Simulation summary

* triclinic MnTiV2O6 [P1, triclinic]: r2SCAN+U net spin moment 0.10 μB per atom